Compound & Case & Functional & Remark & σ_surf along the 7.32 Å cell vector (tension-positive convention) [N/m] & Surface stress perpendicular to the 7.32 Å cell edge (tensile positive) [N/m] & Absolute in-plane shear surface stress parallel to the 7.32 Å cell edge [N/m] \\
\hline
substrate-free ZrO2 film 12 cation layers thick, cut parallel to the (011) plane of the antipolar Pbca crystal & indexed with a = 10.1 Å, b = 5.3 Å, c = 5.1 Å, no adsorbates & r2SCAN+rVV10 & not checked against measurements & 5.38 & -0.54 & 1.57 \\